Formula & System & Functional & Remark & Result \\
\hline
gaseous CH3C(O)CHCCH2 & 10 Pa diluted in 100 Pa N2 & unimolecular rate theory on ωB97M-V//PBE0-D3(BJ) & this method missed its lab check on main-group rates; faster routes may be missing & log10 of the upper limit to the total single-step unimolecular decomposition rate in s⁻¹ at 100 °C -25.3; log10 of the upper limit to the total single-step unimolecular decomposition rate in s⁻¹ at 200 °C -15.8; log10 of the upper limit to the total single-step unimolecular decomposition rate in s⁻¹ at 300 °C -9.6; log10 of the upper limit to the total single-step unimolecular decomposition rate in s⁻¹ at 400 °C -5.2; lower-limit temperature for total one-step unimolecular decomposition at 0.01 s⁻¹ 505 °C \\
gaseous WOBr & 10 Pa diluted in 100 Pa N2 & unimolecular rate theory on r2SCAN-D4//PBE0-D3(BJ) & the same calculation in ωB97M-V missed its lab check on main-group rates; spin-orbit coupling is treated only roughly; a ground state's spin is unsure & log10 of the upper limit to the total single-step unimolecular decomposition rate in s⁻¹ at 100 °C -49.0; log10 of the upper limit to the total single-step unimolecular decomposition rate in s⁻¹ at 200 °C -36.7; log10 of the upper limit to the total single-step unimolecular decomposition rate in s⁻¹ at 300 °C -28.6; log10 of the upper limit to the total single-step unimolecular decomposition rate in s⁻¹ at 400 °C -23.0 \\
gaseous CH2CCO & 10 Pa diluted in 100 Pa N2 & unimolecular rate theory on ωB97M-V//PBE0-D3(BJ) & this method missed its lab check on main-group rates; faster routes may be missing & log10 of the upper limit to the total single-step unimolecular decomposition rate in s⁻¹ at 100 °C -9.0; log10 of the upper limit to the total single-step unimolecular decomposition rate in s⁻¹ at 200 °C -4.6; log10 of the upper limit to the total single-step unimolecular decomposition rate in s⁻¹ at 300 °C -1.8; log10 of the upper limit to the total single-step unimolecular decomposition rate in s⁻¹ at 400 °C 0.1; lower-limit temperature for total one-step unimolecular decomposition at 0.01 s⁻¹ 290 °C \\
gaseous MoCp(CO)2(NO) & 10 Pa diluted in 100 Pa N2 & unimolecular rate theory on CCSD(T)//PBE0-D3(BJ) & the same calculation in ωB97M-V missed its lab check on main-group rates; a ground state's spin is unsure & log10 of the upper limit to the total single-step unimolecular decomposition rate in s⁻¹ at 100 °C -10.6; log10 of the upper limit to the total single-step unimolecular decomposition rate in s⁻¹ at 200 °C -4.5; log10 of the upper limit to the total single-step unimolecular decomposition rate in s⁻¹ at 300 °C -0.5; log10 of the upper limit to the total single-step unimolecular decomposition rate in s⁻¹ at 400 °C 2.3; lower-limit temperature for total one-step unimolecular decomposition at 0.01 s⁻¹ 260 °C \\
gaseous CH3C(CH3)NCCH & 10 Pa diluted in 100 Pa N2 & unimolecular rate theory on ωB97M-V//PBE0-D3(BJ) & this method missed its lab check on main-group rates; faster routes may be missing & log10 of the upper limit to the total single-step unimolecular decomposition rate in s⁻¹ at 100 °C -34.3; log10 of the upper limit to the total single-step unimolecular decomposition rate in s⁻¹ at 200 °C -23.5; log10 of the upper limit to the total single-step unimolecular decomposition rate in s⁻¹ at 300 °C -16.4; log10 of the upper limit to the total single-step unimolecular decomposition rate in s⁻¹ at 400 °C -11.3; lower-limit temperature for total one-step unimolecular decomposition at 0.01 s⁻¹ 705 °C \\
gaseous MoO3 & 10 Pa diluted in 100 Pa N2 & unimolecular rate theory on PBE0-D3(BJ) & the same calculation in ωB97M-V missed its lab check on main-group rates & log10 of the upper limit to the total single-step unimolecular decomposition rate in s⁻¹ at 100 °C -63.7; log10 of the upper limit to the total single-step unimolecular decomposition rate in s⁻¹ at 200 °C -47.4; log10 of the upper limit to the total single-step unimolecular decomposition rate in s⁻¹ at 300 °C -37.0; log10 of the upper limit to the total single-step unimolecular decomposition rate in s⁻¹ at 400 °C -29.6 \\
gaseous CH3CH(CH3)NCHCHNH & 10 Pa diluted in 100 Pa N2 & unimolecular rate theory on ωB97M-V//PBE0-D3(BJ) & this method missed its lab check on main-group rates; faster routes may be missing & log10 of the upper limit to the total single-step unimolecular decomposition rate in s⁻¹ at 100 °C -22.7; log10 of the upper limit to the total single-step unimolecular decomposition rate in s⁻¹ at 200 °C -13.8; log10 of the upper limit to the total single-step unimolecular decomposition rate in s⁻¹ at 300 °C -8.0; log10 of the upper limit to the total single-step unimolecular decomposition rate in s⁻¹ at 400 °C -3.9; lower-limit temperature for total one-step unimolecular decomposition at 0.01 s⁻¹ 455 °C \\
gaseous Al(hfac)Cl2 & 10 Pa in 100 Pa of N2, hfac: hexafluoroacetylacetonate & unimolecular rate theory on r2SCAN-D4//PBE0-D3(BJ) & the same calculation in ωB97M-V missed its lab check on main-group rates; faster routes may be missing & log10 of the upper limit to the total single-step unimolecular decomposition rate in s⁻¹ at 100 °C -30.8; log10 of the upper limit to the total single-step unimolecular decomposition rate in s⁻¹ at 200 °C -19.9; log10 of the upper limit to the total single-step unimolecular decomposition rate in s⁻¹ at 300 °C -12.9; log10 of the upper limit to the total single-step unimolecular decomposition rate in s⁻¹ at 400 °C -7.9; lower-limit temperature for total one-step unimolecular decomposition at 0.01 s⁻¹ 580 °C \\
gaseous AlH2(CH3CH(CH3)O) & 10 Pa in 100 Pa of N2 & unimolecular rate theory on r2SCAN-D4//PBE0-D3(BJ) & the same calculation in ωB97M-V missed its lab check on main-group rates & log10 of the upper limit to the total single-step unimolecular decomposition rate in s⁻¹ at 100 °C -6.4; log10 of the upper limit to the total single-step unimolecular decomposition rate in s⁻¹ at 200 °C -2.1; log10 of the upper limit to the total single-step unimolecular decomposition rate in s⁻¹ at 300 °C 0.9; log10 of the upper limit to the total single-step unimolecular decomposition rate in s⁻¹ at 400 °C 3.0; lower-limit temperature for total one-step unimolecular decomposition at 0.01 s⁻¹ 205 °C \\
gaseous HMe-amd & 10 Pa in 100 Pa of N2, HMe-amd: N,N'-dimethylacetamidine & unimolecular rate theory on r2SCAN-D4//PBE0-D3(BJ) & the same calculation in ωB97M-V missed its lab check on main-group rates; faster routes may be missing & log10 of the upper limit to the total single-step unimolecular decomposition rate in s⁻¹ at 100 °C -21.9; log10 of the upper limit to the total single-step unimolecular decomposition rate in s⁻¹ at 200 °C -13.2; log10 of the upper limit to the total single-step unimolecular decomposition rate in s⁻¹ at 300 °C -7.5; log10 of the upper limit to the total single-step unimolecular decomposition rate in s⁻¹ at 400 °C -3.5; lower-limit temperature for total one-step unimolecular decomposition at 0.01 s⁻¹ 450 °C \\
gaseous Pt(CH3)3Cp & 10 Pa diluted in 100 Pa N2 & unimolecular rate theory on ωB97M(2)//PBE0-D3(BJ) & the same calculation in ωB97M-V missed its lab check on main-group rates; faster routes may be missing & log10 of the upper limit to the total single-step unimolecular decomposition rate in s⁻¹ at 100 °C -13.6; log10 of the upper limit to the total single-step unimolecular decomposition rate in s⁻¹ at 200 °C -6.9; log10 of the upper limit to the total single-step unimolecular decomposition rate in s⁻¹ at 300 °C -2.4; log10 of the upper limit to the total single-step unimolecular decomposition rate in s⁻¹ at 400 °C 0.7; lower-limit temperature for total one-step unimolecular decomposition at 0.01 s⁻¹ 310 °C \\
gaseous RhCl(PF3)2 & 10 Pa in 100 Pa of N2 & unimolecular rate theory on ωB97M(2)//PBE0-D3(BJ) & the same calculation in ωB97M-V missed its lab check on main-group rates; faster routes may be missing & log10 of the upper limit to the total single-step unimolecular decomposition rate in s⁻¹ at 100 °C -11.2; log10 of the upper limit to the total single-step unimolecular decomposition rate in s⁻¹ at 200 °C -4.7; log10 of the upper limit to the total single-step unimolecular decomposition rate in s⁻¹ at 300 °C -0.5; log10 of the upper limit to the total single-step unimolecular decomposition rate in s⁻¹ at 400 °C 2.4; lower-limit temperature for total one-step unimolecular decomposition at 0.01 s⁻¹ 260 °C \\
gaseous Sc(Me-amd)3 & 10 Pa in 100 Pa of N2, Me-amd: N,N'-dimethylacetamidinate & unimolecular rate theory on ωB97M(2)//PBE0-D3(BJ) & the same calculation in ωB97M-V missed its lab check on main-group rates & log10 of the upper limit to the total single-step unimolecular decomposition rate in s⁻¹ at 100 °C -21.1; log10 of the upper limit to the total single-step unimolecular decomposition rate in s⁻¹ at 200 °C -12.8; log10 of the upper limit to the total single-step unimolecular decomposition rate in s⁻¹ at 300 °C -7.3; log10 of the upper limit to the total single-step unimolecular decomposition rate in s⁻¹ at 400 °C -3.5; lower-limit temperature for total one-step unimolecular decomposition at 0.01 s⁻¹ 455 °C \\
gaseous Al(acac)Cl2 & 10 Pa in 100 Pa of N2, acac: acetylacetonate & unimolecular rate theory on ωB97M-V//PBE0-D3(BJ) & this method missed its lab check on main-group rates; faster routes may be missing & log10 of the upper limit to the total single-step unimolecular decomposition rate in s⁻¹ at 100 °C -29.1; log10 of the upper limit to the total single-step unimolecular decomposition rate in s⁻¹ at 200 °C -18.5; log10 of the upper limit to the total single-step unimolecular decomposition rate in s⁻¹ at 300 °C -12.3; log10 of the upper limit to the total single-step unimolecular decomposition rate in s⁻¹ at 400 °C -8.3; lower-limit temperature for total one-step unimolecular decomposition at 0.01 s⁻¹ 660 °C \\
gaseous MoO2Br2 & 10 Pa diluted in 100 Pa N2 & unimolecular rate theory on ωB97M-V//PBE0-D3(BJ) & this method missed its lab check on main-group rates & log10 of the upper limit to the total single-step unimolecular decomposition rate in s⁻¹ at 100 °C -29.5; log10 of the upper limit to the total single-step unimolecular decomposition rate in s⁻¹ at 200 °C -20.3; log10 of the upper limit to the total single-step unimolecular decomposition rate in s⁻¹ at 300 °C -14.4; log10 of the upper limit to the total single-step unimolecular decomposition rate in s⁻¹ at 400 °C -10.3; lower-limit temperature for total one-step unimolecular decomposition at 0.01 s⁻¹ 800 °C \\
gaseous Ir(CH2CHCH2)(CO)3 & 10 Pa diluted in 100 Pa N2 & unimolecular rate theory on CCSD(T)//PBE0-D3(BJ) & the same calculation in ωB97M-V missed its lab check on main-group rates & log10 of the upper limit to the total single-step unimolecular decomposition rate in s⁻¹ at 100 °C 5.5; log10 of the upper limit to the total single-step unimolecular decomposition rate in s⁻¹ at 200 °C 6.3; log10 of the upper limit to the total single-step unimolecular decomposition rate in s⁻¹ at 300 °C 6.6; log10 of the upper limit to the total single-step unimolecular decomposition rate in s⁻¹ at 400 °C 6.7 \\
gaseous PhEt & 10 Pa in 100 Pa of N2, PhEt: ethylbenzene & unimolecular rate theory on PBE0-D3(BJ) & the same calculation in ωB97M-V missed its lab check on main-group rates; faster routes may be missing & log10 of the upper limit to the total single-step unimolecular decomposition rate in s⁻¹ at 100 °C -25.8; log10 of the upper limit to the total single-step unimolecular decomposition rate in s⁻¹ at 200 °C -16.4; log10 of the upper limit to the total single-step unimolecular decomposition rate in s⁻¹ at 300 °C -10.2; log10 of the upper limit to the total single-step unimolecular decomposition rate in s⁻¹ at 400 °C -5.9; lower-limit temperature for total one-step unimolecular decomposition at 0.01 s⁻¹ 525 °C \\
gaseous Hacac & 10 Pa in 100 Pa of N2, Hacac: acetylacetone (enol) & unimolecular rate theory on r2SCAN-D4//PBE0-D3(BJ) & the same calculation in ωB97M-V missed its lab check on main-group rates; faster routes may be missing & log10 of the upper limit to the total single-step unimolecular decomposition rate in s⁻¹ at 100 °C -30.5; log10 of the upper limit to the total single-step unimolecular decomposition rate in s⁻¹ at 200 °C -20.1; log10 of the upper limit to the total single-step unimolecular decomposition rate in s⁻¹ at 300 °C -13.4; log10 of the upper limit to the total single-step unimolecular decomposition rate in s⁻¹ at 400 °C -8.6; lower-limit temperature for total one-step unimolecular decomposition at 0.01 s⁻¹ 615 °C \\
gaseous MoOBr & 10 Pa diluted in 100 Pa N2 & unimolecular rate theory on PBE0-D3(BJ) & the same calculation in ωB97M-V missed its lab check on main-group rates & log10 of the upper limit to the total single-step unimolecular decomposition rate in s⁻¹ at 100 °C -45.3; log10 of the upper limit to the total single-step unimolecular decomposition rate in s⁻¹ at 200 °C -33.7; log10 of the upper limit to the total single-step unimolecular decomposition rate in s⁻¹ at 300 °C -26.2; log10 of the upper limit to the total single-step unimolecular decomposition rate in s⁻¹ at 400 °C -20.9 \\
gaseous MoI3 & 10 Pa diluted in 100 Pa N2 & unimolecular rate theory on ωB97M-V//PBE0-D3(BJ) & this method missed its lab check on main-group rates & log10 of the upper limit to the total single-step unimolecular decomposition rate in s⁻¹ at 100 °C -18.4; log10 of the upper limit to the total single-step unimolecular decomposition rate in s⁻¹ at 200 °C -12.1; log10 of the upper limit to the total single-step unimolecular decomposition rate in s⁻¹ at 300 °C -8.0; log10 of the upper limit to the total single-step unimolecular decomposition rate in s⁻¹ at 400 °C -5.2; lower-limit temperature for total one-step unimolecular decomposition at 0.01 s⁻¹ 580 °C \\
gaseous CH2ICHO & 10 Pa in 100 Pa of N2 & unimolecular rate theory on CCSD(T)//PBE0-D3(BJ) & the same calculation in ωB97M-V missed its lab check on main-group rates; faster routes may be missing & log10 of the upper limit to the total single-step unimolecular decomposition rate in s⁻¹ at 100 °C -12.9; log10 of the upper limit to the total single-step unimolecular decomposition rate in s⁻¹ at 200 °C -7.4; log10 of the upper limit to the total single-step unimolecular decomposition rate in s⁻¹ at 300 °C -3.8; log10 of the upper limit to the total single-step unimolecular decomposition rate in s⁻¹ at 400 °C -1.4; lower-limit temperature for total one-step unimolecular decomposition at 0.01 s⁻¹ 370 °C \\
gaseous Al(EtCp)Cl2 & 10 Pa in 100 Pa of N2 & unimolecular rate theory on PBE0-D3(BJ) & the same calculation in ωB97M-V missed its lab check on main-group rates & log10 of the upper limit to the total single-step unimolecular decomposition rate in s⁻¹ at 100 °C -13.5; log10 of the upper limit to the total single-step unimolecular decomposition rate in s⁻¹ at 200 °C -7.8; log10 of the upper limit to the total single-step unimolecular decomposition rate in s⁻¹ at 300 °C -4.1; log10 of the upper limit to the total single-step unimolecular decomposition rate in s⁻¹ at 400 °C -1.5; lower-limit temperature for total one-step unimolecular decomposition at 0.01 s⁻¹ 380 °C \\
gaseous MoOBr2 & 10 Pa diluted in 100 Pa N2 & unimolecular rate theory on PBE0-D3(BJ) & the same calculation in ωB97M-V missed its lab check on main-group rates & log10 of the upper limit to the total single-step unimolecular decomposition rate in s⁻¹ at 100 °C -37.4; log10 of the upper limit to the total single-step unimolecular decomposition rate in s⁻¹ at 200 °C -26.9; log10 of the upper limit to the total single-step unimolecular decomposition rate in s⁻¹ at 300 °C -20.1; log10 of the upper limit to the total single-step unimolecular decomposition rate in s⁻¹ at 400 °C -15.4 \\
gaseous WCl4 & 10 Pa in 100 Pa of N2 & unimolecular rate theory on PBE0-D3(BJ) & the same calculation in ωB97M-V missed its lab check on main-group rates & log10 of the upper limit to the total single-step unimolecular decomposition rate in s⁻¹ at 100 °C -34.6; log10 of the upper limit to the total single-step unimolecular decomposition rate in s⁻¹ at 200 °C -23.9; log10 of the upper limit to the total single-step unimolecular decomposition rate in s⁻¹ at 300 °C -17.1; log10 of the upper limit to the total single-step unimolecular decomposition rate in s⁻¹ at 400 °C -12.5 \\
gaseous Al(EtCp) & 10 Pa diluted in 100 Pa N2 & unimolecular rate theory on r2SCAN-D4//PBE0-D3(BJ) & the same calculation in ωB97M-V missed its lab check on main-group rates & log10 of the upper limit to the total single-step unimolecular decomposition rate in s⁻¹ at 100 °C -19.6; log10 of the upper limit to the total single-step unimolecular decomposition rate in s⁻¹ at 200 °C -12.6; log10 of the upper limit to the total single-step unimolecular decomposition rate in s⁻¹ at 300 °C -7.9; log10 of the upper limit to the total single-step unimolecular decomposition rate in s⁻¹ at 400 °C -4.5; lower-limit temperature for total one-step unimolecular decomposition at 0.01 s⁻¹ 490 °C \\
gaseous H2 & 10 Pa diluted in 100 Pa N2 & unimolecular rate theory on PBE0-D3(BJ) & the same calculation in ωB97M-V missed its lab check on main-group rates & log10 of the upper limit to the total single-step unimolecular decomposition rate in s⁻¹ at 100 °C -50.1; log10 of the upper limit to the total single-step unimolecular decomposition rate in s⁻¹ at 200 °C -37.9; log10 of the upper limit to the total single-step unimolecular decomposition rate in s⁻¹ at 300 °C -30.1; log10 of the upper limit to the total single-step unimolecular decomposition rate in s⁻¹ at 400 °C -24.5 \\
gaseous CH3NHCH2CH2N(CH3)CH3 & 10 Pa diluted in 100 Pa N2 & unimolecular rate theory on ωB97M-V//PBE0-D3(BJ) & this method missed its lab check on main-group rates & log10 of the upper limit to the total single-step unimolecular decomposition rate in s⁻¹ at 100 °C -20.9; log10 of the upper limit to the total single-step unimolecular decomposition rate in s⁻¹ at 200 °C -12.1; log10 of the upper limit to the total single-step unimolecular decomposition rate in s⁻¹ at 300 °C -6.3; log10 of the upper limit to the total single-step unimolecular decomposition rate in s⁻¹ at 400 °C -2.3; lower-limit temperature for total one-step unimolecular decomposition at 0.01 s⁻¹ 410 °C \\
gaseous WO2I & 10 Pa diluted in 100 Pa N2 & unimolecular rate theory on CCSD(T)//PBE0-D3(BJ) & the same calculation in ωB97M-V missed its lab check on main-group rates & log10 of the upper limit to the total single-step unimolecular decomposition rate in s⁻¹ at 100 °C -31.0; log10 of the upper limit to the total single-step unimolecular decomposition rate in s⁻¹ at 200 °C -21.9; log10 of the upper limit to the total single-step unimolecular decomposition rate in s⁻¹ at 300 °C -16.0; log10 of the upper limit to the total single-step unimolecular decomposition rate in s⁻¹ at 400 °C -12.0 \\
gaseous Mo(C6H6)(CO)3 & 10 Pa diluted in 100 Pa N2 & unimolecular rate theory on ωB97M(2)//PBE0-D3(BJ) & the same calculation in ωB97M-V missed its lab check on main-group rates & log10 of the upper limit to the total single-step unimolecular decomposition rate in s⁻¹ at 100 °C -11.8; log10 of the upper limit to the total single-step unimolecular decomposition rate in s⁻¹ at 200 °C -5.4; log10 of the upper limit to the total single-step unimolecular decomposition rate in s⁻¹ at 300 °C -1.3; log10 of the upper limit to the total single-step unimolecular decomposition rate in s⁻¹ at 400 °C 1.6; lower-limit temperature for total one-step unimolecular decomposition at 0.01 s⁻¹ 280 °C \\
gaseous CH3CCN(CH3)CH3 & 10 Pa in 100 Pa of N2 & unimolecular rate theory on ωB97M-V//PBE0-D3(BJ) & this method missed its lab check on main-group rates; faster routes may be missing & log10 of the upper limit to the total single-step unimolecular decomposition rate in s⁻¹ at 100 °C -19.2; log10 of the upper limit to the total single-step unimolecular decomposition rate in s⁻¹ at 200 °C -11.1; log10 of the upper limit to the total single-step unimolecular decomposition rate in s⁻¹ at 300 °C -5.8; log10 of the upper limit to the total single-step unimolecular decomposition rate in s⁻¹ at 400 °C -2.1; lower-limit temperature for total one-step unimolecular decomposition at 0.01 s⁻¹ 405 °C \\
gaseous Rh(EtCp)(cod) & 10 Pa in 100 Pa of N2, cod: 1,5-cyclooctadiene & unimolecular rate theory on ωB97M-V//PBE0-D3(BJ) & this method missed its lab check on main-group rates; faster routes may be missing; the fastest channel needs a change of spin, so may be far slower; unsure, as CCSD(T) disagrees & log10 of the upper limit to the total single-step unimolecular decomposition rate in s⁻¹ at 100 °C -25.5; log10 of the upper limit to the total single-step unimolecular decomposition rate in s⁻¹ at 200 °C -15.5; log10 of the upper limit to the total single-step unimolecular decomposition rate in s⁻¹ at 300 °C -9.0; log10 of the upper limit to the total single-step unimolecular decomposition rate in s⁻¹ at 400 °C -4.4; lower-limit temperature for total one-step unimolecular decomposition at 0.01 s⁻¹ 470 °C \\
gaseous SiI3OCH3 & 10 Pa diluted in 100 Pa N2 & unimolecular rate theory on ωB97M-V//PBE0-D3(BJ) & this method missed its lab check on main-group rates & log10 of the upper limit to the total single-step unimolecular decomposition rate in s⁻¹ at 100 °C -22.8; log10 of the upper limit to the total single-step unimolecular decomposition rate in s⁻¹ at 200 °C -14.3; log10 of the upper limit to the total single-step unimolecular decomposition rate in s⁻¹ at 300 °C -8.9; log10 of the upper limit to the total single-step unimolecular decomposition rate in s⁻¹ at 400 °C -5.0; lower-limit temperature for total one-step unimolecular decomposition at 0.01 s⁻¹ 505 °C \\